DFT results

[the study of a defect (r2SCAN, against HSE06's band edges)] BaHf(BO3)2 [R-3c], O vacancy: defect formation energy at mid-gap under the most favorable growth conditions = 1.55 eV